Within r²SCAN+rVV10, an Al atom (bonded to 3 F, and to O of the surface) of intact adsorbed AlF3 on hydroxylated α-Al2O3(0001), with 15.3 bridging OH per nm² (coverage 0.73 per nm²) is found to have an Al-F bond length (min) of 1.67 Å, a maximum Al–F bond length of 1.68 Å, an Al–O bond length to the surface of 1.82 Å and a vertical distance above the highest heavy atom of the adsorbate-free surface of 1.9 Å.